Calculated properties

At the r²SCAN+U level, Ce2ThBr10 (I4/mmm) shows an E_form of -2.08 eV atom⁻¹.
According to r²SCAN, cubic LaNiO₃ (remark: the magnetic order is undecided) has a largest site-resolved magnetic moment of 1.00 μ_B, a saturation magnetization of 0.21 T, an absolute DOS spin polarization at E_F of 100 % and a min(E_non-FM) − E_FM of 2 meV per magnetic atom.